Calculated properties

r2SCAN gives ZrTa2Sr3O9 in P-3m1, #164 a density of 7.064 g/cm3, an average nearest-neighbor distance of 2.184 Å, a lattice parameter along the a axis of 5.759 Å, a lattice parameter c of 7.040 Å and an average Zr-site bond length (6 nearest neighbors) of 2.087 Å.
AM05 predicts that CdMn3Se2Te2 in R3m (remark: not the ground state; doubtful: it includes the strain energy of another functional's geometry) has a formation enthalpy of -0.12 eV per atom.